Simulation summary

* Ba2SnBi2 (P4/mbm), neutral Sn vacancy, 30-atom cell, from the pure elements: PET-OMAD-S (machine-learned potential) energy of formation 0.5 eV
* Ti₅NbCN₅ (P3m1, No. 156), Cᵢ×, 48-atom cell, from the pure elements: GAM (remark: doubtful: it includes the strain energy of another functional's geometry) energy of formation 7.3 eV
* Ni₇Al₃ (C2/m, No. 12), Al_Ni× (site 2 of 4), 30-atom cell, Ni-rich: r²SCAN+rVV10 energy of formation 1.5 eV
* Rb₂Li₄SbBi (Pmm2, No. 25), Li_Sb×, 32-atom cell, from the pure elements: BEEF-vdW (remark: doubtful: it includes the strain energy of another functional's geometry) energy of formation 3.8 eV
* SrIr₂GaSn (P4/nmm, No. 129), Cᵢ×, 30-atom cell, from the pure elements: BEEF-vdW (remark: doubtful: it includes the strain energy of another functional's geometry) energy of formation 2.3 eV
* Zr₃W₃N₄ (C2, No. 5), V_N× (site 1 of 2), 30-atom cell, from the pure elements: DFT (PBEsol) energy of formation 2.5 eV
* MnCr₂GeSe₆ (R3, No. 146), V_Cr× (site 2 of 2), 30-atom cell, from the pure elements: HSE06 hybrid DFT (remark: doubtful: it includes the strain energy of another functional's geometry) energy of formation 3.1 eV
* ZrNiAuAl (P-6m2, No. 187), Au_Al×, 32-atom cell, from the pure elements: HSE06 hybrid DFT (remark: doubtful: it includes the strain energy of another functional's geometry) energy of formation 1.3 eV
* ordered Si₀.₅Ge₀.₄Sn₀.₁ (C2, No. 5), Sn_Si× (next to 1 Ge, 2 Si and 1 Sn), 40-atom cell, from the pure elements: r2SCAN meta-GGA energy of formation 0.4 eV
* Hf2ZrTiS8 (P3m1), neutral S vacancy (site 8 of 8), 36-atom cell, from the pure elements: r²SCAN+D3(BJ) energy of formation 4.5 eV
* La₂AgZn₄Ge₃ (P-4m2, No. 115), Zn_La×, 30-atom cell, from the pure elements: PET-MAD-S 1.6 (machine-learned potential) energy of formation 3.5 eV
* MoV₃Se₈ (Pm, No. 6), Bᵢ×, 24-atom cell, from the pure elements: r²SCAN+rVV10 (remark: doubtful) energy of formation 1.1 eV
* Pb5Sn2Se7 (Immm), neutral Sn-on-Se antisite (site 4 of 4), 28-atom cell, from the pure elements: DFT (PBEsol) energy of formation 2.4 eV
* ordered In₀.₂₅Al₀.₇₅P₀.₆₂₅As₀.₃₇₅ (P3m1, No. 156), V_P× (site 1 of 5), 48-atom cell, from the pure elements: DFT (PBEsol) (remark: doubtful) energy of formation 3.9 eV
* In₄Ga₂AsSb₅ (P3m1, No. 156), V_In× (site 3 of 4), 36-atom cell, from the pure elements: r²SCAN+rVV10 (remark: doubtful) energy of formation 1.9 eV
* K2NaMnCl6 (I4/m), neutral K interstitial, 30-atom cell, from the pure elements: DFT (PBEsol) energy of formation -1.5 eV
* MnAgIn₂Se₄ (I-42m, No. 121), Ag_In×, 32-atom cell, from the pure elements: DFT (PBEsol) energy of formation -0.2 eV
* Ti₂MnTe₆, V_Te× (next to 1 Mn and 2 Ti) in a sheet, 27-atom cell, from the pure elements: PET-OMat-S (machine-learned potential) energy of formation 1.3 eV
* Lu3AlO6 (R-3), neutral Al-on-Lu antisite, 40-atom cell, from the pure elements: r²SCAN+D4 energy of formation 2.9 eV
* Zr2AlN (R-3m), neutral Zr vacancy, 52-atom cell, from the pure elements: r2SCAN meta-GGA (remark: doubtful) energy of formation 3.0 eV
* HfSn4S3Se7 (P3m1), neutral H interstitial, 45-atom cell, from the pure elements: rVV10 energy of formation 0.6 eV
* PtPd₉Ag₂ (P4/mmm, No. 123), Ag_Pd× (site 2 of 4), 24-atom cell, from the pure elements: HSE06 hybrid DFT (remark: doubtful: it includes the strain energy of another functional's geometry) energy of formation -0.2 eV
* La2Y3ScTe6 (P-1), neutral La interstitial, 36-atom cell, from the pure elements: HSE06 hybrid DFT (remark: doubtful: it includes the strain energy of another functional's geometry) energy of formation 1.8 eV
* Cd₂In₂O₅ (R3m, No. 160), V_O× (site 4 of 5), 36-atom cell, from the pure elements: DFT-LDA (remark: doubtful: it includes the strain energy of another functional's geometry) energy of formation 2.8 eV